[r²SCAN molecular dynamics] AlF3, Al primary knock-on atom (PKA), α-AlF3 structure, struck atom bonded to 6 F, 176-atom cell, T = 0 K, recoil along [0.3 0.7 -1 0.59] (four-index hexagonal axes), 9° off the nearest bond vector, passing 0.3 Å from the F atom 1.8 Å ahead, one 67.5 eV recoil run: excess potential energy over the defect-free crystal at t = 36.02 fs = 34.48 eV, excess potential energy over the defect-free crystal at t = 53.93 fs = 42.75 eV, excess potential energy over the defect-free crystal at t = 82.53 fs = 45.51 eV, excess potential energy over the defect-free crystal at t = 120.96 fs = 36.34 eV, excess potential energy over the defect-free crystal at t = 179.78 fs = 33.73 eV, excess potential energy over the defect-free crystal at t = 271.32 fs = 24.48 eV
[r2SCAN] InGaAs2, recoiling In atom, CuAu-ordered zinc blende structure, bonded to 4 As, 144-atom cell at 0 K, kicked along [1 0.68 -0.52], 62° from pointing at a bonded neighbour, on a line that passes 1.3 Å from the As atom 4.7 Å ahead, one trajectory after a recoil of 10.9 eV (remark: not checked against measurements): maximum potential energy along the trajectory relative to the perfect crystal = 8.50 eV
[r2SCAN] InGaZnO4, recoiling O atom, layered, Ga/Zn-ordered structure, axes b < a < c, bonded to 2 Ga and 2 Zn, 182-atom cell at 0 K, kicked along [0.54 1 0.46], 52° from pointing at a bonded neighbour, on a line that passes 1.1 Å from the In atom 4.6 Å ahead, one trajectory after a recoil of 14.3 eV (remark: not checked against measurements; may be off, as a trajectory didn't conserve energy well; may depend on the k-points and the cell's size): maximum potential energy along the trajectory relative to the perfect crystal = 11.26 eV
[r2SCAN] AlAs (F-43m), Al primary knock-on atom (PKA), E_recoil = 10.9 eV, single run, T = 0 K, N = 144 atoms, CN = 4 (As), PKA direction [-1 1 0.2], 43° off the PKA→As bond vector, impact parameter b = 0.6 Å to Al 4.0 Å ahead (remark: not checked against measurements): maximum potential energy along the trajectory relative to the perfect crystal = 9.59 eV
[HSE06 on r²SCAN geometries] WS2, recoiling W atom, 2H polytype, bonded to 6 S, 150-atom cell at 0 K, at r2SCAN+rVV10's lattice, kicked about 3° off the line of one of its bonds, towards that neighbour, 3° from pointing at a bonded neighbour, 130° from the c axis, on a line that passes 0.1 Å from the S atom 2.4 Å ahead, one trajectory after a recoil of 27.1 eV (remark: not checked against measurements): maximum potential energy along the trajectory relative to the perfect crystal = 22.49 eV